Calculated properties

[r²SCAN] cubic Y₂O₃ [Ia-3, No. 206], complex formed by the O self-interstitial and the O self-interstitial (Oᵢ–Oᵢ), charge -2, C1 symmetry, local vibrational mode: the 2nd highest of 4 (remark: its lab check passed, but had no case like this; may lie within the host's longitudinal optical band): ¹⁶O → ¹⁸O isotope shift of the harmonic frequency (both defect O atoms substituted) = -5.3 cm^-1, harmonic ¹⁶O → ¹⁸O isotope shift for an O atom 2.59 Å from the defect O atom = -8.9 cm^-1
[r²SCAN] ordered Hf₀.₅Zr₀.₅O₂ [Pc, No. 7], complex formed by the O self-interstitial and the O self-interstitial (Oᵢ–Oᵢ), polar orthorhombic phase, Hf and Zr in alternate (001) planes, charge +2, at a 3-fold site of O, C1 symmetry, local vibrational mode: the 3rd highest of 3, mainly a stretch of O-O (remark: its lab check passed, but had no case like this; the structure may be metastable in r2SCAN): isotope shift of the harmonic wavenumber for ¹⁸O in place of ¹⁶O at a nearby O and the O with the shortest nearest-neighbour distance of the defect's 3 = -22.9 cm^-1, harmonic ¹⁶O → ¹⁸O isotope shift for an O atom 1.48 Å from the defect O atom = -22.5 cm^-1
[r²SCAN] indium phosphide (InP), complex formed by a P-on-In antisite and a substitutional O impurity at the P site (PIn–OP), charge +3, C3v symmetry, local vibrational mode: the 3rd highest of 5 found about its light atoms (remark: may lie within the host's longitudinal optical band): change in harmonic vibrational frequency upon ¹⁸O labeling of the ¹⁶O atom of the defect = -1.9 cm^-1
[r²SCAN] magnesium oxide (MgO), complex formed by a vacancy on the O sublattice and a substitutional B impurity at the Mg site (VO–BMg), charge +1, Cs symmetry, local vibrational mode: the highest of 2, an asymmetric O-B-O stretch (remark: its lab check passed, but had no case like this): ¹¹B→¹⁰B isotope shift of the harmonic frequency for the defect's B atom = 33.2 cm^-1
[r²SCAN] 4H-SiC, complex formed by a substitutional Ga impurity at the Si site and a substitutional B impurity at the Si site (GaSi–BSi), 4H polytype, charge 0, C1 symmetry, local vibrational mode: the 2nd highest of 2, mostly of atoms other than the defect's B, in a phonon gap (remark: its lab check passed, but had no case like this): ¹¹B→¹⁰B isotope shift of the harmonic frequency for the defect's B atom = 1.7 cm^-1
[r²SCAN] gallium nitride (GaN), substitutional Na impurity at the Ga site (NaGa), charge -1, Cs but nearly C3v symmetry, local vibrational mode: the 8th highest of 8, mostly of atoms other than the defect's Na, in a phonon gap (remark: its lab check passed, but had no case like this; a nearby empty level may soften the modes too much): harmonic wavenumber shift Δν for ¹⁵N-for-¹⁴N substitution at one nitrogen atom 2.22 Å from the defect's sodium = -11.6 cm^-1
[r²SCAN] hexagonal La2O3 [P-3m1], Al on La's site next to a vacancy of O, charge 0, at a 4-fold site of O, C1 but nearly Cs symmetry, local vibrational mode: the 2nd highest of 2 (remark: its lab check passed, but had no case like this; may lie within the host's longitudinal optical band): ¹⁶O → ¹⁸O isotope shift of the harmonic frequency for an O atom 1.85 Å from the defect Al atom = -12.7 cm^-1
[r²SCAN] aluminum nitride (AlN), complex formed by an interstitial H atom and a substitutional Hf impurity at the Al site (Hᵢ–Hf_Al), charge -1, C1 symmetry, local vibrational mode: the 2nd highest of 3: deuterium isotopic shift Δν in the harmonic approximation (D substituted for the defect H) = -417.4 cm^-1, harmonic H/D frequency ratio with the defect's H replaced by D = 1.385
[r²SCAN] c-In₂O₃, complex formed by the O self-interstitial and a substitutional Si impurity at the In site (Oᵢ–Si_In), charge +1, C1 symmetry, local vibrational mode: the 2nd highest of 5 found about its light atoms, mainly a stretch of O-Si (remark: its lab check passed, but had no case like this): isotopic shift Δν in the harmonic approximation (³⁰Si relative to ²⁸Si at the Si atom of the defect) = -6.1 cm^-1, ¹⁶O → ¹⁸O isotope shift of the harmonic frequency for an O atom 1.70 Å from the defect Si atom = -28.1 cm^-1
[r²SCAN] ZrSiO4 [I41/amd], P on Si's site next to a vacancy of Si, charge 0, Cs symmetry, local vibrational mode: the highest of 2, mainly a stretch of O-O (remark: its lab check passed, but had no case like this): change in harmonic vibrational frequency upon ¹⁸O labeling of the ¹⁶O atom of the defect = -34.5 cm^-1, harmonic ¹⁶O → ¹⁸O isotope shift for an O atom 1.31 Å from the defect O atom = -34.5 cm^-1